Within rev-vdW-DF2//r2SCAN+rVV10, the reaction Ru(acac)2(CO)2 → Ru(acac)2(CO)* + CO (Ru(acac)2(CO)2 = bis(acetylacetonato)dicarbonylruthenium) on hydroxylated (-111) surface of monoclinic ZrO$_{2}$, with 4.5 bridging OH groups per nm² (surface cell area 1.33 nm²) (remark: r2SCAN+rVV10 missed its lab check on barriers) is found to have a saddle-point energy relative to the isolated reactants of 0.99 eV.
Within transition-state theory on optB88-vdW//r2SCAN+rVV10, the reaction O-H* + HfCl4 → O-HfCl3* + HCl at a full inhibitor layer of 1,2,4-triazole (bound by triazole + OH* → C2H2N3* + H2O; 4.2 per nm²), less one molecule per cell, on a-HfO$_{2}$ slab with 6.7 surface OH per nm² (surface cell area 1.19 nm², p = 10 Pa) (remark: not checked against measurements; an unconfirmed saddle; one patch of a glass that a learned potential made; other bonds change too; with estimated vibrations) is found to have a log10 of the site-normalized net reaction rate in s⁻¹ at 150 °C, with competing channels neglected of -0.5, a log10 of the site-normalized net reaction rate in s⁻¹ at 250 °C, with competing channels neglected of 1.8 and a log10 of the site-normalized net reaction rate in s⁻¹ at 350 °C, with competing channels neglected of 1.7.
The reaction RuCpEt(CO)2 → Ru(C5H5)(CO)2* + Et* (RuCpEt(CO)2 = dicarbonyl(cyclopentadienyl)(ethyl)ruthenium) at a full inhibitor layer of acetic acid (bound by AcOH → C2H3O2* + ½ H2; 5.6 per nm²), less one molecule per cell, on clean TiN (100) facet (surface cell area 1.78 nm², p = 10 Pa) was studied in transition-state theory on r2SCAN+rVV10 (remark: not checked against measurements; with estimated vibrations), where its activation energy of the reaction from the adsorbed state, from the local Arrhenius slope at 250 °C equals 1.63 eV, its log10(A / s⁻¹) for the reaction from the adsorbed state at 250 °C equals 13.7, its log10 of the first-order rate constant for reaction of the adsorbed species, in s⁻¹, at 250 °C equals -2.0, its lg(k$_{rev}$/s⁻¹), T = 250 °C equals 5.5 and its base-10 logarithm of the per-site forward rate in s⁻¹ at 250 °C, assuming no reverse reaction equals -4.9.
Within rev-vdW-DF2//r2SCAN+rVV10, the reaction [C6H6N]* + SiH(NMe2)3 → NMe2* + [C6H6N]SiH(NMe2)2 (SiH(NMe2)3 = tris(dimethylamino)silane) at a full inhibitor layer of aniline (bound by aniline → C6H6N* + ½ H2; 5.4 per nm²) on pristine Cu(111) (surface cell area 1.48 nm²) (remark: not checked against measurements; a higher saddle may lie on the way; a surface atom is drawn up, over an unknown barrier; an inhibitor lifts off the surface, over an unknown barrier; from a constrained structure, not a true saddle) is found to have a saddle-point energy relative to the isolated reactants of 1.49 eV and an E$_{a}$ from the adsorbed state of 1.86 eV.
Within transition-state theory on rev-vdW-DF2//r2SCAN+rVV10, the reaction Ru(EtCp)(C7H8)* + H2 → RuH(C7H8)* + EtCpH on wurtzite CoO(0001) with 5.7 bridging OH per nm² (a model of cobalt's native oxide), carrying the product of Ru(EtCp)2 → C14H17Ru* + H* (by C-H scission, and then H2O leaves to the gas, taking the surface's OH with it) (surface cell area 1.40 nm², p = 10 Pa) (remark: not checked against measurements; a higher saddle may lie on the way; a lower path may exist; a spin crossing wasn't calculated; other bonds change too; the precursor's own reaction is doubtful; this method nearly closes the oxide's gap) is found to have a log10 of the site-normalized net reaction rate in s⁻¹ at 150 °C, with competing channels neglected of -13.0, a log10 of the site-normalized net reaction rate in s⁻¹ at 250 °C, with competing channels neglected of -9.6, a log10 of the site-normalized net reaction rate in s⁻¹ at 350 °C, with competing channels neglected of -7.6 and a log10 of the site-normalized net reaction rate in s⁻¹ at 450 °C, with competing channels neglected of -6.2.
Within transition-state theory on r2SCAN+rVV10, the reaction Ru(tmm)(CO)3 → Ru(tmm)(CO)3* (between the inhibitors; Ru(tmm)(CO)3 = tricarbonyl(trimethylenemethane)ruthenium) at a full inhibitor layer of pyridine (bound by pyridine → C5H4N* + ½ H2; 4.2 per nm²), less one molecule per cell, on pristine Pt(111) (surface cell area 1.67 nm², p = 10 Pa) (remark: not checked against measurements; from a constrained structure, not a true saddle; the inhibitors move aside, over an unknown barrier; the top may be a constrained point on the way into the layer; with estimated vibrations) is found to have a log10 of the site-normalized net reaction rate in s⁻¹ at 150 °C, with competing channels neglected of -2.4, a log10 of the site-normalized net reaction rate in s⁻¹ at 250 °C, with competing channels neglected of -2.3 and a log10 of the site-normalized net reaction rate in s⁻¹ at 350 °C, with competing channels neglected of -2.1.
Within r2SCAN+rVV10, the reaction O-H* + WF6 → O-WF5* + HF at a full inhibitor layer of (dimethylamino)trimethylsilane (bound by SiMe3(NMe2) + H* → SiC3H9* + C2H7N; 2.7 per nm²) on a-Al$_{2}$O$_{3}$ slab with 7.2 surface OH per nm² (surface cell area 1.11 nm²) (remark: one patch of a glass that a learned potential made; the slab has a lower form) is found to have a q$_{B}$(reacting O, TS) from Bader charge analysis of -1.27 e, a q$_{B}$(reacting H, TS) from Bader charge analysis of 0.69 e, a q$_{B}$(reacting W, TS) from Bader charge analysis of 3.41 e and a q$_{B}$(reacting F, TS) from Bader charge analysis of -0.70 e.
Within transition-state theory on r2SCAN+rVV10, the reaction MoO2(acac)2 → C10H13MoO6* + H* (by C-H scission; MoO2(acac)2 = bis(acetylacetonato)dioxomolybdenum) at a full inhibitor layer of aniline (bound by aniline → C6H6N* + ½ H2; 2.7 per nm²) on pristine W(110) (surface cell area 1.48 nm², p = 10 Pa) (remark: not checked against measurements; with estimated vibrations) is found to have a log10(A / s⁻¹) for the reaction from the adsorbed state at 250 °C of 13.1 and a log10 of the first-order rate constant for reaction of the adsorbed species, in s⁻¹, at 250 °C of -11.9.
The reaction Si-H* + SiH3Cl → Si-SiH3* + HCl on H/Si$_{0.5}$Ge$_{0.5}$(100)-(2×1) (two H per dimer, one on each atom) (surface cell area 1.22 nm²) was studied in ωB97M-V//r2SCAN+rVV10 (remark: r2SCAN+rVV10 missed its lab check on barriers; one random arrangement of the alloy), where its E$_{a}$ from the adsorbed state equals 1.99 eV and its saddle-point energy relative to the isolated reactants equals 1.64 eV.
Bis(tert-butylimido)bis(dimethylamido)molybdenum adsorbed on amorphous-like RuO$_{2}$ layer on Ru(0001) with 3.8 surface OH per nm² (modelling Ru's native oxide) (surface cell area 1.57 nm²) was studied in transition-state theory on r2SCAN+rVV10 (remark: not checked against measurements; includes a change of the surface's moments; one patch of a glass that a learned potential made), where its Arrhenius desorption activation energy of the intact molecule at 250 °C equals 3.39 eV, its log10(A$_{des}$ / s⁻¹) for molecular desorption at 250 °C equals 23.8, its log10[k$_{des}$,mol (s⁻¹)] at 150 °C equals -16.5, its log10[k$_{des}$,mol (s⁻¹)] at 250 °C equals -8.8, its log10[k$_{des}$,mol (s⁻¹)] at 350 °C equals -3.6 and its log10[k$_{des}$,mol (s⁻¹)] at 450 °C equals 0.2.
Within r2SCAN+rVV10, the reaction Si-H* + SnCl4 → Si-SnCl3* + HCl on Si(100)-(2×1), with one H on each dimer atom (1.18 nm² cell) (remark: not checked against measurements) is found to have a reaction energy before product desorption, relative to the separated reactants of -0.57 eV and a desorption energy of the gaseous by-product of 0.27 eV.
Within r2SCAN+rVV10, the reaction Mo(PhEt)2 → C16H19Mo* + H* (by C-H scission, with the H going to the surface's N; Mo(PhEt)2 = bis(ethylbenzene)molybdenum) on bare cubic TaN(100), distorted (1.54 nm² cell) (remark: this method missed its lab check on barriers; a higher saddle may lie on the way; a structure isn't fully relaxed; the ideal slab's distortion is peculiar to this cell) is found to have a saddle-point energy relative to the isolated reactants of -0.92 eV.
The reaction Ru(tmm)(CO)3 → Ru(tmm)(CO)2* + CO (Ru(tmm)(CO)3 = tricarbonyl(trimethylenemethane)ruthenium) on Si-H/NH-terminated β-Si$_{3}$N$_{4}$(0001) (6.0 and 6.0 nm⁻², respectively) (surface cell area 1.50 nm²) was studied in rev-vdW-DF2//r2SCAN+rVV10 (remark: r2SCAN+rVV10 missed its lab check on barriers; from a constrained structure, not a true saddle), where its E$_{a}$ from the adsorbed state equals 1.59 eV and its saddle-point energy relative to the isolated reactants equals 1.12 eV.
The reaction O-H* + Ta(NtBu)(NMe2)3 → O-Ta(NtBu)(NMe2)2* + HNMe2 (Ta(NtBu)(NMe2)3 = (tert-butylimido)tris(dimethylamido)tantalum) at a full inhibitor layer of (dimethylamino)trimethylsilane (bound by SiMe3(NMe2) + H* → SiC3H9* + C2H7N; 2.8 per nm²), less one molecule per cell, on a-SiO$_{2}$ slab with 4.1 surface OH per nm² (surface cell area 1.45 nm²) was studied in rev-vdW-DF2//r2SCAN+rVV10 (remark: not checked against measurements; one patch of a glass that a learned potential made; the slab has a lower form), where its reaction energy before product desorption, relative to the separated reactants equals -1.32 eV and its reaction energy from the separated reactants to the separated products equals -0.69 eV.
A full inhibitor layer of (dimethylamino)trimethylsilane (bound by SiMe3(NMe2) → SiC5H14N* + ½ H2) on bare (001) surface of tetragonal β-Mo$_{2}$N-type W$_{2}$N (1.46 nm² surface unit cell, packing density 2.0 molecules/nm²) was studied in r2SCAN+rVV10 (remark: the slab has a lower form), where its maximum opening diameter after the weakest-bound molecule is lost equals 4.8 Å, its A$_{vdW}$/A$_{surface}$, with A$_{vdW}$ the area covered by the molecules' van der Waals spheres equals 0.82, its largest gap diameter equals 3.2 Å and its mean height of the topmost atoms of the molecules above the surface equals 5.2 Å.
Within r2SCAN+rVV10, the reaction Ru(tmm)(CO)3 → Ru(tmm)(CO)2* + CO* (Ru(tmm)(CO)3 = tricarbonyl(trimethylenemethane)ruthenium) at a full inhibitor layer of trimethoxy(propyl)silane (bound by Si(nPr)(OMe)3 → SiC6H15O3* + ½ H2; 1.4 per nm²) on pristine Co(0001) (surface cell area 1.47 nm²) (remark: not checked against measurements; the inhibitors move aside, over an unknown barrier) is found to have a reaction energy before product desorption, relative to the separated reactants of -2.01 eV.